DFT results

Ti2Mn3Ge in P63/mmc (double counting: fixed, bands: pbesol, kelvin: 600) was studied in PBEsol+DMFT at 600 K with a fixed double counting, paramagnetic, where its paramagnet's gap by DMFT equals 0.0 eV, its mass enhancement by DMFT equals 2.15, its electronic heat capacity coefficient γ by DMFT, per formula unit equals 34.5 mJ/(mol K²), its paramagnet's largest lasting local moment along one axis by DMFT equals 1.07 μB and its largest instantaneous local moment along one axis by DMFT equals 2.31 μB. monoclinic Cu2Cr2GeO6 in C2/m was studied in r²SCAN+U, where its shear modulus equals 49 GPa and its Young's modulus equals 131 GPa. In experiments on RuTe2 (pyrite, Pa-3), the density is 9.066 g/cm³. Within r²SCAN+rVV10, cubic RuTe2 in Pa-3 (spin polarization neglected) is found to have a density of 8.96 g/cm³ and a cohesive energy of 4.31 eV/atom. Within r²SCAN+U, orthorhombic LaCu2O3 in Cmmm is found to have a shear modulus of 36 GPa and a Young's modulus of 99 GPa. Within r²SCAN+rVV10, tetragonal Hg2GeBi4 in I4/mmm is found to have a volume of 29.2 Å³ per atom. monoclinic ordered Mg0.6Cd0.4O in P21/m was studied in r2SCAN, where its volume equals 11.0 Å³ per atom. Within HSE06, triclinic Te8O17F15 in P-1 is found to have a magnetic moment of 0.00 μB per atom. Within r²SCAN+rVV10, triclinic Ag2TaNbTe5 in P-1 is found to have a volume of 25.6 Å³ per atom. monoclinic Mg3ScAlN4 in C2/c was studied in r2SCAN, where its theoretical least direct gap equals 1.66 eV. tetragonal AgZn2F6 in P42/mnm was studied in r2SCAN, where its formation energy equals -2.13 eV per atom. orthorhombic YZrIrO6 in Pca21 was studied in HSE06, where its formation energy equals -2.46 eV per atom. Within r2SCAN, monoclinic Ta5B3 in P2/m is found to have a volume of 13.1 Å³ per atom. The (113) surface of Mn4OsIr2Ga in P4/mmm was studied in r2SCAN, where its surface energy equals 2.14 J/m². Within r2SCAN, the (110) surface of Pt3Si in I4/mcm is found to have a work function of 5.18 eV. orthorhombic Sr2MoO4 in Pccn was studied in r²SCAN+U, where its shear modulus equals 39 GPa and its Young's modulus equals 106 GPa. triclinic Bi8IrO15 in P1 was studied in HSE06, where its theoretical band gap equals 1.23 eV. cubic Rb3OI in Pm-3m was studied in r2SCAN, where its bulk modulus equals 19 GPa. Within PBEsol, tetragonal Mo7ReSi16 in P4/mmm is found to have a formation energy of -0.58 eV per atom. The (101) surface of chalcopyrite ZnGeSb2 in I-42d was studied in r2SCAN, where its surface energy equals 0.62 J/m². monoclinic AlHfVO6 in P2/c was studied in r2SCAN, where its formation energy equals -3.12 eV per atom. cubic Cd4Fe6Te13 in I-43m was studied in r2SCAN, where its bulk modulus equals 33 GPa. cubic Zr3Co5Ni16 in P-43m was studied in r2SCAN, where its formation energy equals -0.14 eV per atom. Within r2SCAN, rhombohedral RbEuS2 in R-3m is found to have a formation energy of -1.84 eV per atom. monoclinic Ti2Nb3C in C2 was studied in r2SCAN, where its formation energy equals -0.35 eV per atom.